According to r²SCAN, Au4Mg2SrY (R-3m) has a width of the hyperbolic region of 0.00 eV and an average interband dielectric loss factor ε″ over the 800–2500 nm band of 26.

According to r²SCAN, Mg3Zr12Ti (P4/mmm) has a width of the hyperbolic region of 0.00 eV and an average interband dielectric loss factor ε″ over the 800–2500 nm band of 57.

According to r²SCAN, Al9Mg2Y (R-3m) has a width of the hyperbolic region of 0.00 eV and an average interband dielectric loss factor ε″ over the 800–2500 nm band of 80.

At the r²SCAN+rVV10 level, Ag2Cl7CsRb2 (I4/mmm) shows a width of the hyperbolic region of 0.34 eV and an average interband dielectric loss factor ε″ over the 800–2500 nm band of 6.4.

According to r²SCAN, HfMgPt2 (P4/mmm) has a width of the hyperbolic region of 0.00 eV and an average interband dielectric loss factor ε″ over the 800–2500 nm band of 22.

At the r²SCAN level, AgBa2Pt3Zn4 (P-4m2) shows a width of the hyperbolic region of 0.00 eV and an average interband dielectric loss factor ε″ over the 800–2500 nm band of 36.

At the r²SCAN level, CeNi2Si2 (I4/mmm) shows a width of the hyperbolic region of 0.00 eV and an average interband dielectric loss factor ε″ over the 800–2500 nm band of 37.

At the r²SCAN level, BaIn2MgZn (I-4m2) shows a width of the hyperbolic region of 0.00 eV and an average interband dielectric loss factor ε″ over the 800–2500 nm band of 19.

At the r²SCAN level, GaMg3Zn (P1) shows a width of the hyperbolic region of 0.00 eV and an average interband dielectric loss factor ε″ over the 800–2500 nm band of 85.

According to r²SCAN, Ga2Mg9Sr (I4_1/amd) has a width of the hyperbolic region of 0.00 eV and an average interband dielectric loss factor ε″ over the 800–2500 nm band of 66.

At the r²SCAN level, NiRh6V (I4/mmm) shows a width of the hyperbolic region of 0.00 eV and an average interband dielectric loss factor ε″ over the 800–2500 nm band of 100.

At the r²SCAN level, CuOSbY (P4/nmm) shows a width of the hyperbolic region of 1.49 eV and an average interband dielectric loss factor ε″ over the 800–2500 nm band of 6.0.